DFT results

Formula  Functional  Binding energy of H$_2$O [kJ/mol]  Density [g/cc]  PLD [Å]
Sn-OFF zeolite with 1 Ge atoms  Ours   (PBE-D4)  57.2  1.73  6.0